DFT results

At the r2SCAN+rVV10 level, orthorhombic Ga<sub>2</sub>Sr<sub>2</sub>Se<sub>5</sub> [Pbca] shows a shear modulus of 23 GPa and a Young's modulus of 58 GPa. According to r2SCAN+U, rutile MoO<sub>2</sub> has a shear modulus of 100 GPa and a Young's modulus of 263 GPa.